At the PBEsol on HSE06 geometries level, the N(O)-Si(Y) complex in cubic Y2O3 (charge -1, spin 1/2, on the Y site with 6 O at a mean 2.28 Å, about C1 symmetry, nucleus: Y with 6 O at 2.19 to 2.62 Å, with the most spin) (remark: hardly checked against measurements for such a metal; this charge is never the stable one; the orbital term is left out, and may be large; the isotropic part lacks core polarization) shows a ⁸⁹Y Fermi contact coupling a_iso of -79.0 MHz and an axial component b of the ⁸⁹Y hyperfine tensor (where A∥ = a + 2b) of -3.77 MHz.